{"formula": "α-cristobalite SiO2(101) with 4.9 single silanols per nm²", "case": "band of the C-H stretch of CH2 bonded to C and N (the 3rd highest in wavenumber of 3 such; 2 modes per cell) at the reacting site after the step O-H* + SiMe3(NC4H8) → O-SiMe2(NC4H8)* + CH4, 1.6 nm² cell", "xc": "r2SCAN+rVV10", "remark": "such values missed their lab check in r2SCAN+rVV10; the product may have lower forms", "harmonic wavenumber (intensity-weighted mean) [cm-1]": 2960, "anharmonic wavenumber (Morse estimate) [cm-1]": 2828, "harmonic wavenumber with D in place of H [cm-1]": 2160}